tetragonal Be2Cd3SeTe4 in I-4m2 by r2SCAN meta-GGA => effective mass of electrons 0.13 m0
tetragonal AlYO2S in P4mm by HISS => effective mass of electrons 0.49 m0
monoclinic Sr3BaH6Br2 in Cm by optPBE-vdW (remark: doubtful) => effective mass of electrons 0.56 m0
NaLiGa2Se4 in I-4 by DFT (PBEsol) => effective mass of electrons 0.23 m0